First-principles data

- tetragonal GaLaO3 [I4/mcm]: DFT (PBEsol) density 7.318 g/cm³, mean distance to the nearest neighbour 2.067 Å, lattice constant a 5.451 Å, lattice constant c 7.837 Å, shortest distance from Ga to another atom 1.959 Å; vs measured: GaLaO3 (perovskite, Pnma): density 7.208 g/cm³ (from unit-cell volume)
- SnSi3O8 [Cmmm]: DFT (PBEsol) density 5.155 g/cm³, mean distance to the nearest neighbour 1.809 Å, lattice constant a 6.040 Å, lattice constant b 6.222 Å, lattice constant c 5.673 Å, mean distance from the Sn site to its 6 nearest neighbours 2.008 Å